compound, space group, system, theory, result
BiSe, Fm-3m, at 3 GPa, DFT-PBEsol, density of states within about 0.2 eV of the Fermi level 0.682 states/eV per atom; mean Fermi velocity 10.42 10⁵ m/s
TiWN2, P-6m2, on the lattice of HfWN2, BLYP+SOC, density of states within about 0.2 eV of the Fermi level 0.161 states/eV per atom; mean Fermi velocity 1.992 10⁵ m/s
MoAg, P4/mmm, +1.2% biaxial strain in the (001) plane, DFT-PBEsol, "density of states within about 0.2 eV of the Fermi level 0.721 states/eV per atom; mean Fermi velocity 5.831 10⁵ m/s; mean in-plane stress, positive in tension 4.111 GPa"
GaSn, P63/mmc, -, DFT-PBE, density of states within about 0.2 eV of the Fermi level 0.440 states/eV per atom; mean Fermi velocity 10.76 10⁵ m/s
tetragonal ZrTiN2, P4/mmm, "+1% biaxial strain in (110), no Poisson relaxation", DFT-PBE, "density of states within about 0.2 eV of the Fermi level 0.421 states/eV per atom; mean Fermi velocity 7.247 10⁵ m/s; energy relative to the unstrained cell 4.429 meV/atom; mean in-plane stress, positive in tension 6.197 GPa"
B2 PdAl, Pm-3m, -, MS2, density of states within about 0.2 eV of the Fermi level 0.315 states/eV per atom; mean Fermi velocity 9.851 10⁵ m/s
monoclinic HfPtTe4, P2/m, -, r2SCAN+D3(BJ), density of states within about 0.2 eV of the Fermi level 0.253 states/eV per atom
L10 PtPd, -, -1.5% biaxial strain parallel to (001), DFT-PBEsol, "density of states within about 0.2 eV of the Fermi level 1.820 states/eV per atom; energy relative to the unstrained cell 5.168 meV/atom; mean in-plane stress, positive in tension -3.705 GPa"